Crystal & Space group & System & Functional & Remark & Result \\
\hline
a single Au adatom on Ru(0001) & - & - & r2SCAN+rVV10 & the program warned about an electronic state & shortest adatom–Ru bond length at the global-minimum site 2.68 Å; vertical adatom height in the most favourable adsorption site, referenced to the clean surface's outermost atom 2.17 Å; Bader charge at the most stable site -0.27 e; adatom local spin magnetic moment, magnitude, by Hirshfeld analysis at the energetically most favourable site 0.00 μB; hcp−fcc hollow-site energy difference -0.019 eV \\
gas-phase ligand exchange Cu(iPr-amd) + AlCl3 → CuCl + Al(iPr-amd)Cl2 & - & iPr-amd: N,N'-diisopropylacetamidinate & ωB97M-V//ωB97X-D3(BJ) & - & κ_Eckart (highest TS, 100 °C) 1; κ_Eckart (highest TS, 200 °C) 1; κ_Eckart (highest TS, 300 °C) 1; κ_Eckart (highest TS, 400 °C) 1 \\
α-alumina & R-3c & Sb_Al, charge +1, spin 1/2, about C3 symmetry, nucleus: Al with 6 O at 1.81 to 1.98 Å, 2.93 Å from the atom with the most spin, mean of 3 alike & HSE06 & this charge is never the stable one & ²⁷Al nuclear quadrupole coupling constant (NQCC) -3.65 MHz; η_Q 0.40; spin density integrated over the atom's Voronoi cell -0.001 electrons; p-projected spin magnetization within the atom's PAW sphere -0.001 electrons \\
perovskite-type SrZrO3 in which calcium replaces 4 of the strontium atoms in 8 formula units & - & one quasi-random cell, stress-free, space group Pm & DD-PBE0 on r2SCAN+rVV10 geometries & not checked against measurements & computed bandgap energy 5.95 eV \\
NiSi(010) (clean surface, Pnma indexing, b = shortest axis) & - & C atom (bonded to H, N and 2 C; one of 2 alike) of intact adsorbed SiH3(NiPr2), adsorbed at an areal density of 0.89/nm² & r2SCAN ΔSCF on r2SCAN+rVV10 geometries & not checked against measurements; the thin slab distorts; the surface is metastable, as it has a lower form & core-level C 1s binding-energy shift (relative to C bonded to H, N and 2 C in gaseous SiH3(NiPr2), after adding the adsorbate-free surface's work function) -0.47 eV; initial-state part of the C 1s shift (relative to C bonded to H, N and 2 C in gaseous SiH3(NiPr2), after adding the adsorbate-free surface's work function) 1.53 eV; final-state (screening) part of the C 1s shift (relative to C bonded to H, N and 2 C in gaseous SiH3(NiPr2), after adding the adsorbate-free surface's work function) -2.00 eV \\
amorphous HfO2 surface with an OH density of 6.7 nm⁻² & - & reaction [C5H13O2Si]* + HfCp(NMe2)3 → NMe2* + [C5H13O2Si]Hf(C5H5)(NMe2)2* (HfCp(NMe2)3 = (cyclopentadienyl)tris(dimethylamido)hafnium) at a full inhibitor layer of trimethoxy(propyl)silane (bound by Si(nPr)(OMe)3 + H* → SiC5H13O2* + CH4O; 2.5 per nm²), at a gas pressure of 10 Pa, in a 1.19 nm² simulation cell & transition-state theory on r2SCAN+rVV10 & not checked against measurements; from a constrained structure, not a true saddle; one patch of a glass that a learned potential made; with estimated vibrations & k_B T² d ln k/dT for the reaction from the adsorbed state at 250 °C 2.93 eV; log10 of the prefactor of the reaction from the adsorbed state in s⁻¹ at 250 °C 8.1; log k (base 10, k in s⁻¹) for the surface reaction from the adsorbed state at 250 °C -20.1; log10 of the probability of reaction per gas-surface collision at 250 °C -33.4 \\
zinc-blende indium phosphide & - & I_P, +2 charge state, excluding phonon scattering by free carriers & r2SCAN + T-matrix and Boltzmann transport & this method missed its lab check on dopants that give free carriers; the defect's scattering is probably a little low & defect concentration n_d that lowers κ_L by 10% at 300 K 8.2e+17 per cm³; defect concentration n_d that lowers κ_L by 50% at 300 K 1.8e+19 per cm³ \\
t-zirconia & - & Al_i & HSE06 & - & shortest Al–O bond length, q = +3 1.84 Å; shortest Al–O bond length, q = +1 1.80 Å \\
SrAlSi & P-6m2 & - & r2SCAN & - & a 4.255 Å; cell parameter along the c axis 4.767 Å \\
3C-silicon carbide & - & Ta_i, using elemental reference phases for the atomic chemical potentials & HSE06 & a lower state may be missing; an unsure finite-size correction; a hybrid suits this metal reservoir poorly; not checked against measurements & formation energy at the VBM for charge state +5 5.33 eV \\
magnesium (Mg) & I4/mmm & r2SCAN lattice parameters and atomic positions & r2SCAN + Boltzmann transport with a constant mean free path & this method missed its lab check; in the main functional it relaxed into a higher symmetry; the lattice has imaginary phonons at 295 K in one or more functionals; the bands' parts of the mean Hall coefficient nearly cancel, so unequal scattering could change even its sign & ordinary R_H (B ∥ a, B → 0, 295 K) -0.290 ×10⁻¹⁰ m³/C; initial slope dρ_H/dB of the ordinary Hall resistivity at 295 K for B ∥ c (negative if electron-like) -0.293 ×10⁻¹⁰ m³/C; ordinary Hall effect (OHE) coefficient averaged over orientations at 295 K (weak field, negative for electrons) -0.291 ×10⁻¹⁰ m³/C \\
quartz (silica) & P3221 & H_i, spin magnetic moments of 0 and 1 μB in charge states +1 and 0, respectively & HSE06 & one charge is never the lowest (negative U) & charge-state transition level (0/+1) referenced to the VBM 5.58 eV; charge-state transition level (0/+1) under the CBM 2.24 eV \\
one Cs atom on free-standing monolayer 1H-MoS2 with one S vacancy in the upper face & - & - & rev-vdW-DF2 on r2SCAN+rVV10 geometries & the same calculation in r2SCAN+rVV10 missed its lab check & binding energy at the global-minimum site with respect to the free atom, positive if bound 2.88 eV; energy of the transition state for crossing the sheet, with the free atom as zero 8.65 eV; relative energy of the deepest site (zero: adatom on pristine sheet) -1.04 eV; energy at the top of the pass-through path measured from the adatom state on the pristine monolayer 10.49 eV \\
[NbOCl(OH)2(H2O)2](aq) & - & distorted octahedral, S = 0 & ωB97M-V/SMD//B3LYP-D4 with no outer waters & - & partial charge on Nb from IAO population analysis 1.73 e; Cl ligand charge (IAO) -0.56 e; ⟨q_IAO⟩ of the OH ligands -0.40 e; average intrinsic atomic orbital (IAO) charge per coordinated water molecule 0.14 e; intrinsic atomic orbital (IAO) partial charge of the oxo ligand -0.65 e; max q_IAO(H) 0.442 e \\
gaseous GaMe2(hfac) & - & name: (hexafluoroacetylacetonato)dimethylgallium & ωB97M-V without VV10//ωB97X-D3(BJ) & - & molecular dipole moment 0.64 D \\
gas-phase reaction BiMe3 + HF → BiMe2F + CH4 & - & - & transition-state theory on CCSD(T)//PBE0-D3(BJ) & not checked against measurements; the barrier from the reactants' complex may be much higher & log10 of the pseudo-first-order rate constant in s⁻¹ at 100 Pa of co-reactant and 200 °C -9.3; log10 of the pseudo-first-order rate constant in s⁻¹ at 100 Pa of co-reactant and 300 °C -7.1; log10 of the pseudo-first-order rate constant in s⁻¹ at 100 Pa of co-reactant and 400 °C -5.5 \\
a Ge dangling bond (backed by two Ge and one O) near the interface of Al2O3 on Ge(001) & - & 0.3 Å into the Ge from interface 2, the lower (001) face of Ge against Al2O3, total charge 0, reaction: Ge• + HF → Ge-F + H & HISS & one path at one site in one model; the released atom ends up bonded, not free; not checked against measurements & energy at the top of the minimum-energy path relative to the unreacted neutral dangling bond and isolated HF 0.15 eV; energy of the reaction-path end point relative to the neutral dangling bond and HF at infinite separation -0.07 eV; E(separated products) − E(separated reactants) 1.64 eV \\
perovskite SrTiO3 with 1 La for Sr and 1 Li for Sr in 4 formula units & - & lowest arrangement found, stress-free, space group Cm, pseudocubic axes a ≤ b ≤ c, single domain at 0 K and fixed strain & PBEsol & the same calculation in r2SCAN+rVV10 missed its lab check; the cell is polar, so this may be a frozen ferroelectric's response; omits the quantum motion that keeps real SrTiO3 non-polar & dielectric constant along a between fields of ±1 MV/cm 85.6; field-induced polarization along a at 1 MV/cm 7.49 μC/cm2; W_st (1 MV/cm, E ∥ a) 3.64 J/cm³ \\
tetragonal BaTiO3 & P4mm & La on Ba's site & HSE06 + a hydrogenic model with r2SCAN's band mass & the perfect host is probably unstable at 0 K; less sure for a partly filled d or f shell; the host's gap is unsure; this method missed its lab check & charge-state transition level (0/+1) referenced to the VBM 3.37 eV; charge-state transition level (0/+1) under the CBM 0.00 eV \\
hafnium silicate (HfSiO4) & I41/amd & nearest-neighbor B_Si–H_i pair, charge 0, C1 symmetry, local vibrational mode: the 4th highest of 4, shared by the defect's B and H, in a phonon gap & r2SCAN & - & fractional contribution of the defect's boron atom to the kinetic energy of the mode 0.41; KE(O)/KE(mode) for O at 1.39 Å from defect B (higher ratio of 2 such atoms) 0.13; fractional contribution of the defect's hydrogen atom to the kinetic energy of the mode 0.12; normalized kinetic energy distribution (KED) weight in the mode for a neighboring O atom 1.41 Å away from the defect's B 0.08; kinetic energy distribution (KED) fraction for the more weakly contributing of 2 O atoms located 1.39 Å from the defect B 0.08; normalized kinetic energy distribution (KED) weight in the mode for a neighboring O atom 0.97 Å away from the defect's H 0.06 \\
clean W(110) & - & ordered monolayer of the carboxylic acid C13H10O2 (R-COOH → RCOO* + ½ H2, R = biphenyl-4-yl), 2-molecule cell, 4.72 molecules/nm² & rev-vdW-DF2 & not checked against measurements & per-molecule reaction energy ΔE_r (from the uncoated surface and gaseous reactant, ΔE_r < 0 favorable) -2.82 eV; reaction energy per unit area relative to the uncoated surface and gas-phase molecules (negative = favorable) -13.3 eV/nm²; bare-substrate work function 5.07 eV \\
Ca2Os3B5 & C2 & r2SCAN-optimized geometry with lattice parameters b < c < a & r2SCAN + spin-orbit coupling + Boltzmann transport with a constant mean free path & the same calculation in r2SCAN missed its lab check; the mean Hall coefficient's sign depends on the scattering that is assumed & ordinary Hall effect (OHE) coefficient averaged over orientations at 295 K (weak field, negative for electrons) 0.254 ×10⁻¹⁰ m³/C \\
the reaction Br2* → 2 Br* on Si-terminated hexagonal MoSi2(10-11) & - & - & harmonic transition-state theory on r2SCAN+rVV10//rev-vdW-DF2 & the same calculation in rev-vdW-DF2 missed its lab check on barriers; the surface itself rearranges; no saddle, as the path falls straight to the products; a reactant or product has no intact minimum & base-10 logarithm of the per-site reverse rate constant in s⁻¹ at 300 °C and unit coverages -15.2 \\
H-covered Si(001)-2×1, strained by +3.0% in its plane & - & reaction Sn (second layer) + Si (top layer) → Sn (top layer) + Si (second layer) (direct exchange between the top two layers; the two bonded atoms swap places directly, with no adatom or vacancy to help), 2.51 nm² cell & transition-state theory on r2SCAN+rVV10 & not checked against measurements & log k (base 10, s⁻¹), 400 °C -9.7; log k (base 10, s⁻¹), 600 °C -4.2; log k (base 10, s⁻¹), 800 °C -0.8; log k (base 10, s⁻¹), 1000 °C 1.6 \\
otherwise clean Si(001) surface in its 2×1 reconstruction under +1.5% in-plane strain & - & reaction SiH2* → SiH* + H* (decomposition of an adsorbed fragment; the group's H moves to a surface Si atom that is two bonds from its site) bridging the two atoms of one dimer (Si and Si), 2.44 nm² surface cell & transition-state theory on RPBE//r2SCAN+rVV10 & r2SCAN+rVV10 missed its lab check on barriers; the path was followed in a higher electronic state & log k (base 10, s⁻¹), 400 °C 4.6; log k (base 10, s⁻¹), 600 °C 6.5; log k (base 10, s⁻¹), 800 °C 7.7; log k (base 10, s⁻¹), 1000 °C 8.5 \\
nitrogen incorporated in place of oxygen in an amorphous In-Zn-O network (In-to-Zn ratio of 1 to 3) & - & O site originally coordinated by three Zn at 1.95, 1.98 and 2.01 Å and one In at 2.22 Å & HSE06 & a learned potential made the glass; not checked against measurements, and a related check on crystals missed; one site in one model & charge-state transition level (-1/+1) referenced to the VBM 0.94 eV \\
Si₂O≡Si• defect at the SiO2/Si0.75Ge0.25(001) interface, Si0.75Ge0.25 pseudomorphic to Si & - & 0.7 Å into the Si0.75Ge0.25 from interface 2, total charge -1, reaction: Si-H → H in one of that atom's back bonds & HISS & one path at one site in one model; a carrier stays in the bands, so the reacting atoms have another charge; the same calculation in HSE06 missed its lab check & forward reaction barrier 2.16 eV; reverse reaction barrier 0.10 eV; ΔE = E_final − E_initial 2.06 eV \\
gas-phase reaction Ta(OH) → Ta + OH & - & - & r2SCAN-D4//PBE0-D3(BJ) & not checked against measurements; spin-orbit coupling is treated only roughly & DH_298 (bond dissociation enthalpy) 453.8 kJ/mol \\
Re2Al & I4/mmm & V_Re-V_Al divacancy & RPBE & the same calculation in r2SCAN missed its lab check on diffusion in compounds; a lower path may exist & activation energy for migration within the ab plane 2.02 eV; sum of defect formation energy and basal-plane migration barrier, stoichiometric crystal at 300 °C 6.99 eV; c-axis migration barrier 4.21 eV; activation enthalpy for diffusion parallel to c, ΔH_f + ΔH_m, at stoichiometry and 300 °C 9.18 eV; migration barrier along the c axis relative to the lowest metastable state on the path 4.06 eV \\
transition state in the aqueous cleavage of the Zn-O bond of Zn(OH)(H2O)2-OIn(OH)2(H2O) (a cluster model of an oxide of In, Ga, Zn or Sn, such as IGZO or ITO) by acid hydrolysis with H3O⁺ & - & 3 further explicit waters, etchant at 1 mol/L, hydrolysis; at this point: Zn-O breaks & ωB97M-V/SMD//B3LYP-D4 & - & IAO net charge q(Zn) of the central atom 1.57 e; IAO atomic charge on the departing O atom -0.95 e \\
a free-standing (100) film of 6 cation layers cut from polar orthorhombic (Pca21) HfO2 & - & polar axis c, 1×2 cell, bare, doped with 2 La for Hf and 1 O vacancy per 51 Å² cell, dopants in the outermost cation layer & r2SCAN+rVV10 & not checked against measurements; the doped film is only metastable & La dissolution energy from hexagonal-phase La2O3, with monoclinic HfO2 as by-product -0.558 eV per La; change in vacuum-level offset upon doping (face nearer the dopants minus far face) -2.11 eV \\
2D heterojunction of monolayer HfS2 and polar α-In2Se3-structured monolayer Ga2S3 & - & 1×1-on-1×1 interface, polar layer strained to the common lattice, its dipole toward HfS2 relative to its dipole pointing away & HSE06 on r2SCAN+rVV10 geometries & not checked against measurements & change in conduction band offset (HfS2 CBM minus polar-layer CBM) -1.653 eV; Δ[⟨φ⟩(HfS2 atoms) − ⟨φ⟩(polar-layer atoms)] 1.604 V \\